First-principles data

formula & space group & method & remark & net magnetic moment [μB per atom] \\
\hline
Br1 Ca2 Fe1 O3 & P4/nmm, no. 129 & r2SCAN+rVV10 & - & 0.00 \\
Cu1 Ga1 O3 & R-3, no. 148 & r2SCAN meta-GGA & - & 0.00 \\
ScNi4Hg & F-43m & r2SCAN meta-GGA & - & 0.00 \\
Cd3 Cs1 Li1 Te4 & Cm, no. 8 & r2SCAN meta-GGA & - & 0.00 \\
Cr2 O6 Ti1 & Fddd, no. 70 & DFT (PBE) & - & 0.44 \\
Ba1 F8 Mn2 & P-1, no. 2 & r2SCAN+rVV10 & the magnetic order is undecided & 0.73 \\
Li7 Sn1 Tl1 & Imma, no. 74 & r2SCAN meta-GGA & - & 0.04 \\
Fe2 Mn1 Ta3 & P4/mmm, no. 123 & r2SCAN meta-GGA & - & 0.32 \\